Calculated properties

We ran HSE06 hybrid DFT on MgNiO2 (R-3m) (temperature: 300) and found that its four-phonon scattering rate normalized to the total rate for heat-carrying phonons at room temperature (BTE at the HSE06 level) is 6.2 %, its phonon MFP at 50% of cumulative κL at room temperature from the HSE06 Boltzmann transport equation is 45.5 nm and its HSE06 isotope effect P = κ_pure/κ_nat − 1 on the lattice thermal conductivity at room temperature is 5.5 %. When β1-Cu3Al (Fm-3m) is calculated with r2SCAN meta-GGA, the volume per atom is 12.1 A^3/atom. When HgIn2S4 thiospinel is calculated with r2SCAN+rVV10, the enthalpy of formation is -0.66 eV per atom. When Mg4MnO5 (R-3m) (temperature: 300, grain: 20) is calculated with r2SCAN+U (remark: without scattering by spins), the lattice thermal conductivity along the most conductive direction at room temperature (BTE, r2SCAN+U) is 20.73 W/(m·K), the average lattice thermal conductivity of the isotopically pure crystal at room temperature (BTE, r2SCAN+U) is 18.43 W/(m·K), the a-axis lattice thermal conductivity κ_lat at room temperature (r2SCAN+U, phonon BTE) is 20.73 W/(m·K), the lattice contribution to the thermal conductivity along b at room temperature (Peierls–Boltzmann equation, r2SCAN with a Hubbard U correction) is 20.73 W/(m·K) and the c-axis lattice thermal conductivity at room temperature from the Boltzmann transport equation with r2SCAN+U is 11.06 W/(m·K). When CaBi2O4 (R-3m) is calculated with HSE06+D3, the calculated smallest direct gap is 3.51 eV, the calculated density is 6.98 g/cc and the energy relative to competing phases is 106 meV atom⁻¹. When Dy10Se11S3 (P2/m) is calculated with r2SCAN+rVV10, the K0 is 77 GPa. We ran r2SCAN+U on BiMnGaO5 (Pbam) and found that its mean free path at which the normalized cumulative κph reaches 0.5 at room temperature in r²SCAN+U BTE calculations is 45.8 nm and its Γ_4ph/Γ_total of heat-carrying phonons at room temperature (r2SCAN+U, BTE) is 5.3 %. When Cu2CdP8 (P21/c) (temperature: 300, bands: hse06, carriers: holes, doping: 19) is calculated with r2SCAN's bands fitted to HSE06's (with spin-orbit coupling), the input bandgap (HSE06+SOC) is 1.28 eV. When zinc-blende GeSi is calculated with HSE06 with spin-orbit coupling, the difference between the direct and fundamental band gaps (HSE06+SOC) is 1.54 eV and the HSE06 energy gap without minus with spin-orbit interaction is 0.06 eV. We ran r2SCAN+U on FeNbO4 (Pbcn) (remark: without LO-TO splitting) and found that its highest Γ-point phonon frequency is 855 cm^-1. When FeNbO4 (monoclinic, P2/c) is measured, the highest zone-centre phonon is 818 cm⁻¹ (Ag, highest Raman-active mode, Raman spectroscopy). When RaSc2O4 (Pnma) is calculated with r2SCAN meta-GGA, the modulus of rigidity (G) is 71 GPa and the Young's modulus of elasticity is 181 GPa. We ran r2SCAN meta-GGA on LuYO2S (P3m1) and found that its volume per atom is 15.9 A^3/atom. We ran r2SCAN meta-GGA on Ti3Ni20P6 (R3m) and found that its K0 is 204 GPa. We ran r2SCAN's bands fitted to HSE06's (with spin-orbit coupling) on MoPo2 (P6_3/mmc) (temperature: 600, bands: hse06, carriers: electrons, doping: 19) and found that its input bandgap (HSE06+SOC) is 0.83 eV. We ran r2SCAN+rVV10 on wurtzite InSb and found that its enthalpy of formation is -0.19 eV per atom. Experiment gives InSb (ZnS type, F-43m) a formation enthalpy of -30.7 kJ/mol (298 K). We ran r2SCAN meta-GGA on PbSb2S4 (Pnma) and found that its net magnetic moment μ is 0.00 μB/atom. We ran r2SCAN+U on TlCuO (P2_1/m) and found that its enthalpy of formation is -0.60 eV per atom. We ran r2SCAN meta-GGA on Ti2VB4C (R-3m) and found that its enthalpy of formation is -0.94 eV per atom. We ran r2SCAN meta-GGA on Li5Sc4TiIr4InSn5 (I-4) and found that its modulus of rigidity (G) is 61 GPa and its Young's modulus of elasticity is 155 GPa. We ran r2SCAN meta-GGA on Hf2Nb2C3 (C2/m) and found that its enthalpy of formation is -0.85 eV per atom. When LuCu3In2O6 (C2/m) (temperature: 300, grain: 50) is calculated with Boltzmann equation in the hybrid HSE06, the mean phonon thermal conductivity at room temperature from Boltzmann transport with the HSE06 hybrid functional is 22.04 W/(m·K), the HSE06-BTE phonon thermal conductivity at room temperature, minimised over all directions is 16.66 W/(m·K), the κph anisotropy ratio (max/min, 300 K, HSE06-BTE) is 1.89, the mode-averaged relative phonon linewidth ⟨Γ/ω⟩ (HSE06 + BTE, 300 K) is 1.30 %, the off-diagonal fraction κOD/κL at room temperature from phonon Boltzmann transport at the HSE06 level is 1.00 % and the directionally averaged HSE06 κL at room temperature with 50 nm grains is 6.3 W/(m·K). When Os2Al3 (I4/mmm) is calculated with r2SCAN meta-GGA, the phonon-limited resistivity at room temperature along the most conductive direction (r2SCAN) is 10.03 μΩ·cm, the ρ_max/ρ_min over crystal directions in r2SCAN is 4.14, the phonon-limited resistivity at 77 K from the Ziman formula (r2SCAN) is 1.89 μΩ·cm, the temperature coefficient of resistivity (TCR) due to electron-phonon scattering at room temperature, calculated with r2SCAN is 0.381 % per K, the Drude relaxation time at room temperature (r2SCAN) is 18.8 fs and the Drude plasma frequency calculated with r2SCAN is 4.40 eV. When Cd4Sb4AsP3 (C2) (temperature: 600, doping: 19) is calculated with r2SCAN meta-GGA, the calculated band gap (+) or band overlap (−) with spin–orbit coupling is 0.68 eV. When KTa3Te3 (P6_3/m) is calculated with r2SCAN+rVV10, the calculated density is 8.22 g/cc, the energy relative to competing phases is 79 meV atom⁻¹, the cohesive energy of the solid is 5.24 eV per atom and the electronic DOS g(EF) is 0.21 per eV per atom.